{"formula": "HCl on Ni-terminated δ-Ni2Si(100), axes b < a < c", "xc": "RPBE//rev-vdW-DF2", "remark": "the same calculation in rev-vdW-DF2 missed its lab check; some starts fell apart, so it may be short-lived", "ΔE_ads (negative for stable adsorption) [eV]": -0.12}
{"formula": "the product complex of the gas-phase ligand exchange InF3 + Zn(C2H5)2 → In(C2H5)F2 + Zn(C2H5)F", "case": "singlet", "xc": "PW6B95-D3(BJ)//ωB97X-D3(BJ)", "remark": "not checked against measurements", "H_rel (298 K, separated reactants as zero) [kJ/mol]": -249.2}